ICl3 in P-1 was studied in r2SCAN+rVV10, where its hole mass (at 18° from [101]) equals 1.2 m_e, its hole mass (at 14° from [10−1]) equals 2.6 m_e and its hole mass (at 15° from the normal to the ac plane) equals 4.5 m_e.
CmH2Br in #166 was studied in r2SCAN+rVV10, where its hole mass (in the ab plane) equals 0.39 m_e.
BiInS in C2/m was studied in r2SCAN+rVV10, where its hole mass (along b) equals 0.12 m_e, its hole mass (at 3° from the normal to the ab plane) equals 2.0 m_e and its hole mass (at 3° from a) equals 11 m_e.
Within r²SCAN, LaCuMg2S4 in Cmcm is found to have a hole mass (along a) of 0.73 m_e, a hole mass (along b) of 1.3 m_e and a hole mass (along c) of 1.5 m_e.
Li3Ge2Cl7 in Cmc21 was studied in r²SCAN, where its hole mass (along c) equals 1.1 m_e, its hole mass (along b) equals 2.1 m_e and its hole mass (along a) equals 2.5 m_e.
Within r²SCAN, AgCuP2S6 in C2/c is found to have a hole mass (at 19° from the normal to the bc plane) of 1.1 m_e, a hole mass (at 19° from c) of 3.1 m_e and a hole mass (along b) of 6.8 m_e.
Within r2SCAN+rVV10, PuI4 in #2 is found to have a hole mass (along c) of 0.79 m_e, a hole mass (at 13° from the normal to the ac plane) of 9.1 m_e and a hole mass (at 9° from the normal to the bc plane) of 16 m_e.
Within r²SCAN, K2PdPtO4 in Amm2 is found to have a hole mass (along a) of 5.8 m_e, a hole mass (along b) of 19 m_e and a hole mass (along c) of 30 m_e.
Tl4TmY3S8 in #166 was studied in r2SCAN+rVV10, where its hole mass (in the ab plane) equals 0.61 m_e and its hole mass (along c) equals 0.20 m_e.
C28H24Cu2N6O12 in #2 was studied in r2SCAN+rVV10, where its hole mass (at 16° from [1−10]) equals 12 m_e, its hole mass (at 21° from [101]) equals 14 m_e and its hole mass (at 12° from [11−1]) equals 26 m_e.
CsAg(NO3)2 in #12 was studied in r²SCAN, where its hole mass (along c) equals 2.6 m_e and its hole mass (along b) equals 22 m_e.
Within r2SCAN+rVV10, C8H10FNO4 in C2 is found to have a hole mass (along b) of 1.1 m_e and a hole mass (along c) of 48 m_e.